formula	space group	system	method	remark	result
HfV8W3	P3m1	neutral W vacancy (next to 3 Hf, 12 V and 1 W), 36-atom cell	hybrid DFT (HSE06)	-	density of states within about 0.4 eV of the Fermi level 0.626 states/eV per atom
ScIrCoB2	I-4m2	neutral Ir vacancy, 25-atom cell	MS-B86bl	doubtful: the average over energy may be far from the value at the Fermi level itself, and can even change the other way	density of states within about 0.4 eV of the Fermi level 0.474 states/eV per atom
WTiO4 (tungsten titanium oxide)	I-4m2	-	TPSS	doubtful: a reported test of magnetic order or of stability may not show what is said of it	density of states within about 0.4 eV of the Fermi level 0.329 states/eV per atom
HfNbPtS6 (hafnium niobium platinum sulfide)	P3m1	neutral Li interstitial defect (Li_i), 36-atom cell	rVV10	-	density of states within about 0.4 eV of the Fermi level 0.300 states/eV per atom
V3B2 (vanadium boride)	P4/mbm	Te at the B position (Te_B), 1 in 12	r2SCAN+SOC	-	density of states within about 0.4 eV of the Fermi level 0.388 states/eV per atom
Ca2Ir4ZnSi3 (calcium iridium zinc silicide)	P-4m2	Al at the Si position (AlSi) (4-fold site), 1 in 9	DFT-LDA	-	density of states within about 0.4 eV of the Fermi level 0.330 states/eV per atom
Hf2V3Co intermetallic	R-3m	neutral Hf vacancy defect (Va_Hf), 24-atom cell	HSE03	-	density of states within about 0.4 eV of the Fermi level 0.941 states/eV per atom
Nb2Ru intermetallic	I4/mmm	neutral Nb vacancy defect (VNb), 27-atom cell	SOGGA	doubtful	density of states within about 0.4 eV of the Fermi level 0.781 states/eV per atom
MgYAl intermetallic	P31m	Ga at the Al position (GaAl) (next to 3 Mg and 6 Y), 1 in 9	DFT (r2SCAN)	-	density of states within about 0.4 eV of the Fermi level 0.319 states/eV per atom
Sn3Ge2 (tin germanide)	C2	neutral Ge vacancy defect (VGe) (site 2 of 4), 30-atom cell	HSEsol	-	density of states within about 0.4 eV of the Fermi level 0.205 states/eV per atom
MoCrC2 (molybdenum chromium carbide)	P-3m1	neutral Cr vacancy defect (VCr) (site 2 of 2), 32-atom cell	DFT (PBEsol)	-	density of states within about 0.4 eV of the Fermi level 0.506 states/eV per atom
Mo4CoNi3Ge4 (molybdenum cobalt nickel germanide)	Pm	-	DFT (PBEsol)	-	density of states within about 0.4 eV of the Fermi level 0.802 states/eV per atom; energy of mixing from MoCoGe and MoNiGe in the Pnma structure 3.353 meV/atom